First-principles data

* F3Gd2N (110) surface [Ibam]: r2SCAN surface energy 0.6 J/m2
* NiO2 [Pnnm]: r2SCAN density 5.89 g/cm³, cohesive energy 4.23 eV/atom, states at Fermi level 0.212 per eV per atom